First-principles data

Q: What does RPBE on rescaled r2SCAN geometries give for the point defect F<sub>i</sub> in molybdenum disilicide (I4/mmm) (in 1 bar HF + 1 bar H<sub>2</sub>, provided no compound precipitates) (remark: not checked against measurements)?
A: The log10 of the fluorine solubility (atoms per host atom) at 100 °C is -77.8, the log10 of the fluorine solubility (atoms per host atom) at 400 °C is -45.1 and the log10 of the fluorine solubility (atoms per host atom) at 800 °C is -29.8.

Task: estimate the r2SCAN meta-GGA result for interstitial F in NiSi2 (Fm-3m) (under 1 bar of F2, if no compound forms) (remark: not checked against measurements).
Answer: log10 of the fluorine solubility (atoms per host atom) at 400 °C -2.1 and log10 of the fluorine solubility (atoms per host atom) at 800 °C -2.8

Task: estimate the RPBE on rescaled r2SCAN geometries result for the point defect F<sub>i</sub> in titanium carbide (Fm-3m) (F pushes one C aside and takes its lattice position, F<sub>2</sub> atmosphere at 1 bar, barring compound formation) (remark: not checked against measurements; beyond the dilute limit, so only a formal value).
Answer: log10 of the fluorine solubility (atoms per host atom) at 100 °C 3.7, log10 of the fluorine solubility (atoms per host atom) at 400 °C 0.5 and log10 of the fluorine solubility (atoms per host atom) at 800 °C -1.0

Task: estimate the RPBE on rescaled r2SCAN geometries result for the point defect F<sub>i</sub> in dimolybdenum carbide (Pbcn) (in equilibrium with F<sub>2</sub> at 1 bar, compound phases excluded) (remark: not checked against measurements).
Answer: log10 of the fluorine solubility (atoms per host atom) at 100 °C -19.6, log10 of the fluorine solubility (atoms per host atom) at 400 °C -12.7 and log10 of the fluorine solubility (atoms per host atom) at 800 °C -9.4